Simulation summary

1. AgPbInS3 (#8): HISS+SOC calculated minimum direct band gap 2.876 eV
2. Hf2WAu (#123): DFT (r2SCAN) mass density 16.30 g/cc, mean nearest-neighbour distance 2.878 angstrom, lattice constant a 3.376 angstrom, lattice constant c 6.595 angstrom, average of the 8 shortest interatomic distances from the W site 2.855 angstrom
3. AlAsO4 (Cmcm), on the lattice of AlPO4: GW (G0W0 from HSE06) calculated band gap Eg 7.0 eV
4. AlSnTe3 (P-31m): DFT (LDA) cell volume per atom 30 A^3/atom
5. Pd7Sn (#225): DFT-PBEsol calculated band gap Eg 0.0 eV
6. Sr2Ca2Cd2P2BiSb (#8): CAM-B3LYP+SOC calculated band gap Eg 3.1 eV
7. NaYO2 (#194): DFT (r2SCAN) mass density 4.263 g/cc, mean nearest-neighbour distance 2.351 angstrom, lattice constant a 3.391 angstrom, lattice constant c 11.26 angstrom, average of the 6 shortest interatomic distances from the Na site 2.553 angstrom
8. Zr4CN (#65), +2% biaxial strain parallel to (010): DFT (r2SCAN) cell volume per atom 17 A^3/atom
9. Y3Ru2Au (#123): DFT-PBEsol e-ph resistivity at 300 K (I ∥ ab) 13.89 uOhm cm, c-axis resistivity due to electron-phonon scattering at 300 K 7.774 uOhm cm, dimensionless electron–phonon coupling λel-ph 0.192, mean free path le of conduction electrons at 300 K 15.46 nm
10. Ca2Au (#64), -1% uniaxial deformation along [100]: PET-OMat-S (machine-learned potential) (remark: without LO-TO splitting) highest optical phonon frequency at Γ 161 cm^-1
11. Y4Pb7Ge (Cm): optB88-vdW (remark: doubtful: it includes the strain energy of another functional's geometry) mixing energy relative to YGe2 and YPb2 in the Cmcm structure 36.11 meV/atom
12. Na2PbSnCl6 (#146), -2% uniaxial deformation along [0001]: DFT-PBEsol lowest optical-branch frequency at the BZ center (negative for an imaginary mode) 53.31 cm^-1, mean electronic dielectric constant ε∞ 3.775, long-wavelength refractive index n∞ averaged over polarisation directions 1.943, extraordinary minus ordinary refractive index -0.014
13. Ca2Pt2Ga (#71): DFT (r2SCAN) (remark: without LO-TO splitting) highest optical phonon frequency at Γ 224 cm^-1
14. Cs2GeP2 (Ibam), -3.6% biaxial strain in the (100) plane, other dimensions held: HSEsol+SOC calculated band gap Eg 1.8 eV
15. Rb2Al2SiGe (Amm2): r2SCANh cell volume per atom 31 A^3/atom
16. Al2PAs (Pmc21), +1.5% uniaxial strain along [100], other dimensions held: GLLB-SC calculated minimum direct band gap 2.907 eV
17. Tl2ZrCl4IBr (#8), +4.5% biaxial strain parallel to (001): DFT-PBEsol mean electronic dielectric constant ε∞ 4.343, long-wavelength refractive index n∞ averaged over polarisation directions 2.084
18. HfNb5Au2 (P-4m2): PET-OMAD-S (machine-learned potential) formation enthalpy -0.2 eV per atom
19. MoAs2 (C2/m), +1.6% biaxial strain in the (001) plane: LDA (VWN) calculated band gap Eg 0.0 eV [observed: unstrained MoAs2 (C2/m): band gap 0 eV (a metal, no gap)]
20. LaAuZn2Ge (I4mm): DFT-PBEsol lowest optical-branch frequency at the BZ center (negative for an imaginary mode) 63.00 cm^-1, e-ph resistivity at 300 K (I ∥ ab) 23.63 uOhm cm, c-axis resistivity due to electron-phonon scattering at 300 K 29.46 uOhm cm, dimensionless electron–phonon coupling λel-ph 0.445, mean free path le of conduction electrons at 300 K 6.957 nm
21. BaAgO2 (P4/mmm): hybrid DFT (HSE06) cell volume per atom 17 A^3/atom
22. Ti2InAl (I-4m2): RPA@r2SCAN formation enthalpy -0.3 eV per atom
23. PtPd2Cd (Cmmm): hybrid DFT (HSE06) average DOS within approximately ±0.4 eV of the Fermi level 0.544 states/eV per atom
24. Al4GeSiO10 (#38): DFT (r2SCAN) hole effective mass (harmonic mean over directions) 2.093 m0